Simulation summary

## hcp Ir in P63/mmc, (10-10) surface, 14.1 Å film
MEAM (force field) results
surface formation energy: 2.86 J m-2

## CsRbSe(100) surface in P4/nmm, 5.7 Å film
DFT (PBEsol) results
surface formation energy: 0.18 J m-2